{"compound": "LiNbN₂", "space_group": "R3̄m", "method": "GGA-PBE", "calculated energy gap [eV]": 0.92}
{"compound": "LaAl₂GaO₆", "space_group": "R3", "method": "GGA-PBEsol", "calculated energy gap [eV]": 3.93}